Simulation summary

[PBEsol] hydroxylated α-cristobalite SiO₂(101) (single silanols, 4.9 OH/nm²), band of the O-H stretch of weakly hydrogen-bonded OH bonded to Hf and Si (one mode per cell) at the reacting site after the step Ta-O-H* + HfCl4 → Ta-O-HfCl3* + HCl (earlier: TaCl5 binds at O-H and loses Cl as HCl, then H2O replaces the grafted group's Cl with OH, releasing HCl (four times)), 1.6 nm² surface cell (remark: such values missed their lab check in r2SCAN+rVV10; the product may have lower forms): harmonic wavenumber = 3301 cm-1
[PBEsol on HSE06 geometries] diamond (carbon), Ge_C–Mg_C center, charge -1, spin 1/2, about Cs symmetry, nucleus: C with 4 C at 1.55 to 1.58 Å, 2.56 Å from the atom with the most spin, mean of 2 alike: isotropic ¹³C hyperfine coupling a = 19.9 MHz, axial ¹³C hyperfine coupling b (A∥ = a + 2b) = 1.27 MHz, net spin on the atom (in its Voronoi cell) = 0.012 electrons
[PBE0-D3(BJ)//ωB97X-D3(BJ)] gas-phase dissociative electron attachment e⁻ + GaMe2(hmds) → GaMe2 + hmds⁻, hmds: bis(trimethylsilyl)amido (remark: not checked against measurements): thermochemical threshold energy at 0 K = 1.57 eV
[r²SCAN+rVV10] one Au atom adsorbed on the Cu(110) slab with an applied equibiaxial tensile strain of 1.5%: energy change on exchange with a surface atom = 0.050 eV
[harmonic transition-state theory on RPBE//rev-vdW-DF2] the reaction SiCl* → Cl* + Si* on Ru/Si-terminated CsCl-type RuSi(110) precovered with 6.2 P per nm², 0.97 nm² cell (remark: the surface itself rearranges; the barrier may be too high, as the path starts above the reactants' lowest state): log10 of the backward rate constant in s⁻¹ (300 °C, per site at unit coverages) = 13.0
[LDA] Ba-W co-doped m-Hf₀.₅Zr₀.₅O₂ (P21/c), 3.12 cat% Ba and 3.12 cat% W, σ = 0, single SQS configuration, Hf₁₅Zr₁₅BaWO₆₄ (remark: not checked against measurements): mean optical permittivity = 5.27
[r²SCAN+rVV10] bare W(110), band of the rock of CH3 bonded to C (mixed with the C-C stretch of CH3 bonded to C; the lower in wavenumber of 2 such; one mode per cell) at the reacting site after the step EtSH → SEt* + H* (EtSH dissociates at a bond to H), 1.1 nm² cell (remark: not checked against measurements; the product may have lower forms): infrared intensity (per cell, field normal to the surface) = 6.3 km/mol
[DD-RSH-CAM] rhombohedral bismuth telluride (R3̄m, no. 166), Mo_Bi: distance from the Mo atom to its nearest neighbour, Te (charge 0) = 2.84 Å, displacement of the Mo atom from the lattice site (charge 0) = 0.28 Å
[PBEsol at r²SCAN's lattice] 4H-silicon carbide (P6₃mc, no. 186), P atom occupying a C lattice site adjacent to a vanadium atom occupying a Si lattice site, 4H polytype, +1 charge state, Cs symmetry close to C_3v: mean distance from P to 3 Si neighbours (for the defect's P) = 2.176 Å
[PBE0-D3(BJ)/SMD//B3LYP-D4] the aqueous oxidation of the Ge-Si bond of Ge(SiH3)2(OH)-SiH3 (a cluster model of SiGe) by H2O2 with HF, 3 further explicit waters, etchant at 1 mol/L, its parts already together, multistep oxidation (remark: this method missed its lab check): Gibbs energy of the reactant complex relative to the separated reactants (25 °C) = 11.7 kJ/mol, Gibbs energy of the first transition state relative to the separated reactants (Si-F forms, 25 °C) = 67.1 kJ/mol, Gibbs energy of the first intermediate relative to the separated reactants (with the bond whole, 25 °C) = 44.6 kJ/mol, Gibbs energy of the second transition state relative to the separated reactants (Ge-Si breaks, 25 °C) = 65.0 kJ/mol, Gibbs energy of the second intermediate relative to the separated reactants (with the bond broken and nothing in its place, 25 °C) = 35.7 kJ/mol, Gibbs energy of the third transition state relative to the separated reactants (Ge-O forms, O-O breaks and 3 H transfers, 25 °C) = 78.2 kJ/mol
[r²SCAN on HSE06 geometries] indium phosphide (InP), Mn_In, charge -1, spin 5/2, about Td symmetry, nucleus: In with 4 P at 2.54 to 2.57 Å, 4.14 Å from the atom with the most spin, mean of 12 alike: net spin on the atom (in its Voronoi cell) = 0.013 electrons
[transition-state theory with Eckart tunneling on CCSD(T)//ωB97X-D3(BJ)] ZrCl₄ + CH₃SH → Zr(CH₃S)Cl₃ + HCl (gas-phase protonolysis) (remark: the same calculation in ωB97M-V missed its lab check on rates; its basis overbinds saddles with such heavy atoms, so the barrier is probably too low): log10 of the rate constant in cm³ molecule⁻¹ s⁻¹ (100 °C, high-pressure limit) = -22.2, log10 of the rate constant in cm³ molecule⁻¹ s⁻¹ (200 °C, high-pressure limit) = -20.3, log10 of the rate constant in cm³ molecule⁻¹ s⁻¹ (300 °C, high-pressure limit) = -19.1, log10 of the rate constant in cm³ molecule⁻¹ s⁻¹ (400 °C, high-pressure limit) = -18.2